Simulation summary

ordered Rb$_2$AlIn$_{0.5}$Ga$_{1.5}$ (Cm, No. 8) by r2SCAN meta-GGA -> volume 31.5 Å³/atom
ordered Mg$_{0.4}$Cd$_{0.6}$S$_{0.4}$Te$_{0.6}$ (I$\bar{4}$m2, No. 119) by GGA-PBEsol -> volume 29.8 Å³/atom
CoNiAs (P$\bar{6}$2m, No. 189) by MACE-MPA-0 (machine-learned potential) -> volume 12.3 Å³/atom
SrNi$_2$Si (Pmmn, No. 59) by r2SCAN meta-GGA -> volume 18.3 Å³/atom
MgIn$_2$AlSn$_2$ (Ibam, No. 72) by PET-MAD-S 1.6 (machine-learned potential) -> volume 25.0 Å³/atom
Ba$_2$Ru$_3$O$_{10}$ (C2/m, No. 12) by SevenNet-0 (machine-learned potential) -> volume 15.0 Å³/atom
PtNiAuGa (P4mm, No. 99) by r2SCAN meta-GGA -> volume 14.2 Å³/atom
SrAu$_4$ZnIn (I$\bar{4}$m2, No. 119) by PET-OMAD-S (machine-learned potential) -> volume 19.6 Å³/atom